Crystal, Symmetry, Functional, Isotropic shear modulus μ (Hill approximation) [GPa], Young's modulus E in the Hill approximation [GPa], Single-crystal elastic constant C11 [GPa], Single-crystal elastic constant C12 [GPa], Single-crystal elastic constant C13 [GPa]
Cd3Hg2ZnS6, "P3m1, No. 156", r²SCAN, 17.12, 46.98, 82.04, 50.30, 46.12